Within HSE06, the tetragonal AlRu3Nb2 (110) surface in P4/mmm, no. 123 (8.8 Å slab) (remark: doubtful) is found to have a density of states within about 0.2 eV of the Fermi energy of 0.363 states/eV per atom.
Measurements on Co (β (HCP), P63/mmc) find a mean surface energy of 2.1 J/m². The (0001) surface of hcp Co in P63/mmc (6.0 Å film) was studied in EAM (force field), where its surface energy equals 2.42 J/m².
Within PET-OMAD-S (machine-learned potential), tetragonal Pd4RuTi3 in P4/mmm, no. 123 is found to have an average volume per atom of 14.7 Å3/atom.
The point defect V_O× (site 2 of 3) in orthorhombic FeSO4 in Pmn2_1, no. 31 (24-atom supercell, referenced to the pure elements) was studied in r²SCAN+rVV10 (remark: not the ground state; doubtful: it includes the strain energy of another functional's geometry), where its formation energy equals 2.79 eV.
Within r²SCAN+SOC, the point defect Ag_Au× in tetragonal ZnAgAu2 in P4/mmm, no. 123 (32-atom supercell) is found to have a density of states within about 0.4 eV of the Fermi energy of 0.255 states/eV per atom.
Within r²SCAN, Ca2Sb2O2Se3 in C2/m is found to have a lattice parameter a of 12.98 Å, a lattice constant b of 3.927 Å, a c lattice constant of 9.209 Å, a crystal density of 4.954 g/cc, an average nearest-neighbor distance ⟨dNN⟩ of 2.346 Å and an interaxial angle β in the conventional cell of 122.2 deg.
Within r²SCAN, the point defect Zn_Ga (site 1 of 3) in monoclinic AlGa3N3P in Pm, no. 6 (1 in every 12 substituted) is found to have a substitution energy of 0.64 eV.
monoclinic Al3B2P4As in Cm, no. 8 was studied in r²SCAN, where its average volume per atom equals 17.1 Å3/atom.
rhombohedral Ni2FeMn in R3m, no. 160 was studied in r²SCAN, where its calculated energy band gap equals 0.00 eV.
Within r²SCAN+rVV10, trigonal SnAgSb in P3m1, no. 156 is found to have a density of states within about 0.4 eV of the Fermi energy of 0.411 states/eV per atom.
Within r²SCAN, the point defect Cr_Fe in L12 Fe3Ge (1 in every 24 substituted) is found to have a density of states within about 0.4 eV of the Fermi energy of 0.455 states/eV per atom, a spin polarization ratio near the Fermi energy of -4.88 %, a total magnetization of the cell of 59.98 μ_B and a largest local spin magnetic moment μ_spin of 2.748 μ_B.
the orthorhombic AuZr2C (001) surface in Cmcm, no. 63 (4.7 Å slab) was studied in r²SCAN+SOC, where its density of states within about 0.2 eV of the Fermi energy equals 0.635 states/eV per atom.
the tetragonal CoFe3 (100) surface in P4/nmm, no. 129 (4.2 Å slab) was studied in r²SCAN, where its surface energy equals 2.84 J/m².
Within LDA, the elpasolite CrNaK2F6 (110) surface (11.7 Å slab) is found to have an electron affinity of 3.09 eV.
Within r²SCAN, CuIn2AsTe2 in F222 is found to have a lattice parameter a of 6.193 Å, a lattice constant b of 6.194 Å, a c lattice constant of 18.59 Å, a crystal density of 5.806 g/cc, an average nearest-neighbor distance ⟨dNN⟩ of 2.619 Å and a mean interatomic distance between copper and its 4 nearest neighbouring atoms of 2.583 Å.
the orthorhombic Ga2In3P5 (100) surface in Imm2, no. 44 (8.0 Å slab) was studied in r²SCAN, where its electron affinity equals 3.98 eV.